| compound | symmetry | method | remark | result |
|---|---|---|---|---|
| B2 HoRh | - | RPBE | 4f moments left out | spin contribution to the Rh magnetic moment 0.00 Bohr magnetons |
| Rh₂FeSn | I4/mmm | DFT-HSE06 | - | spin contribution to the Rh magnetic moment 0.44 Bohr magnetons; spin contribution to the Fe magnetic moment 3.62 Bohr magnetons |